Calculated properties

| compound | space group | case | measured | theory | remark | result |
|---|---|---|---|---|---|---|
| La₄SiTe₃ | I4/mmm | - | - | r2SCAN+rVV10 | - | density 6.08 g/cc; energy relative to competing phases 27 meV/atom; atomisation energy per atom 5.28 eV/atom; DOS at the Fermi level 0.44 per eV per atom |
| Ni7PtSi8 | P-1 | (1-10) surface, no spin | - | r2SCAN | - | workfunction 4.52 eV |
| Ni₄B₃(11-2) surface | C2/c | without spin polarization | - | RPBE | - | workfunction 4.78 eV |
| monoclinic SrBiO₃ | - | - | - | r2SCAN | - | density 7.38 g/cc; energy relative to competing phases -4 meV/atom; atomisation energy per atom 4.49 eV/atom |
| BeRu₁₅C₆₄O₆₄ | C2/m | - | - | r2SCAN+rVV10 | - | E_f -0.67 eV/atom |
| chalcopyrite AgAlTe₂ | - | start: r²SCAN | band gap 2.2 eV (chalcopyrite) | GW (G₀W₀@r2SCAN) | - | calculated E_gap 2.51 eV |
| CoIn₇Ga₈Al₁₆O₄₈ | C2 | - | - | r2SCAN | the magnetic order is undecided | largest local moment 2.97 μB; volume magnetization μ0M 0.05 T; E(lowest non-FM order) − E(FM) 0.0 meV per magnetic atom |
| MgAgAs-type ErPdSb | - | - | Young's modulus 123 GPa (half-Heusler, polycrystal, spark plasma sintered, PEM) | r2SCAN | - | shear modulus G 50 GPa; Young's modulus E 128 GPa |
| Y₃ZnN(101) surface | Pnma | - | - | the study of adsorption in HSE06+D4 (starting from r2SCAN's structures) | - | hydrogen adsorption energy E_ads at the HSE06-D4 level -1.19 eV |
| thortveitite-type In₂Si₂O₇(110) surface | - | - | - | r2SCAN+rVV10 | - | semilocal EA 4.24 eV; ionisation potential from a semi-local functional 7.86 eV |
| Pb₂₇PdTi₂O₃₃ | P1 | - | - | r2SCAN+rVV10 | - | shear modulus G 20 GPa; Young's modulus E 50 GPa |
| Pb₅Bi₄(010) surface | P2₁/m | - | - | r2SCAN+rVV10 | - | workfunction 3.96 eV |
| Sr₄BiRuV₆O₂₂ | P1 | - | - | r2SCAN | - | density 4.67 g/cc; energy relative to competing phases 18 meV/atom; atomisation energy per atom 5.78 eV/atom |
| Sr₂₄Hf₅SiO₃₆(11-20) surface | P-3 | - | - | r2SCAN | - | surface energy σ 0.84 J m-2 |
| Hf₃Co₂Zn₃(001) surface | Cmcm | - | - | r2SCAN | - | surface energy σ 1.66 J m-2 |
| Ba₂SnS₄ | P2₁/c | - | - | r2SCAN+rVV10, with faces that a learned potential relaxed and DFT didn't | - | formation energy of a 5 nm nanoparticle from MLIP-relaxed slabs (no DFT relaxation) -1.596 eV/atom |
| BaSr₃Ti₄O₁₂ | P4/mmm | - | - | r2SCAN+rVV10 | - | density 5.41 g/cc; energy relative to competing phases 3 meV/atom; atomisation energy per atom 6.60 eV/atom |
| SnSi₁₅F₆₄(111) surface | P-43m | - | - | r2SCAN+rVV10 | - | surface energy σ 0.13 J m-2 |
| Y₅In₂O | Pnma | - | - | r2SCAN | the magnetic order is undecided | net magnetic moment μ 0.13 μ_B/atom |
| BaLa₂ZnO₅ | I4/mcm | - | - | G0W0 with the Bethe-Salpeter equation (from r2SCAN) | - | lowest direct exciton energy (G0W0+BSE) 5.12 eV; calculated exciton binding energy included in the optical gap 0.49 eV |
| Bi₇Ta₃O₁₈ | P1 | interstitial oxygen (Oᵢ) | - | the study of a defect (r2SCAN, against HSE06's band edges) | - | defect formation energy at mid-gap under the most favorable growth conditions 0.49 eV; midgap interstitial formation energy E_form relative to the elemental phase -0.61 eV |
| Ca₄Al₆O₁₂S(111) surface | I-43m | - | - | r2SCAN | may be polar | surface energy σ 1.51 J m-2 |
| Eu₃Ge₅ | P-62m | - | - | r2SCAN | - | largest local moment 6.78 μB; volume magnetization μ0M 0.00 T; Fermi-level spin polarization magnitude 0.00 %; E(lowest non-FM order) − E(FM) -10 meV per magnetic atom |
| double perovskite Ca₂ZnWO₆ | - | - | - | r2SCAN+U | - | calculated E_gap 3.63 eV |